We ran DFT (r2SCAN) on interstitial Si atom in the vicinity of the SiO2/Si3N4 interface (4.9 Å inward from interface 2 in amorphous SiO2, bonded to 3 O at q = +4 and to 1 O + 2 Si at q = -2) (remark: one site in one model; shallow levels aren't counted; includes a wider rearrangement of the stack; probably a metastable form; the defect moves or rebonds away from this site; its depth differs with its charge) and found that its stable charge state at the a-Si3N4 VBM is 3 e.
We ran HISS on H_i near the a-Al2O3/a-Si3N4 interface (d = 2.3 Å from interface 2 into a-Si3N4, bonding: 1 N (q = +1), 1 Si (q = -1)) (remark: one site in one model; shallow levels aren't counted) and found that its stable charge state at the a-Si3N4 VBM is 1 e and its most stable charge state when E_F lies at the CBM of a-Si3N4 is -1 e.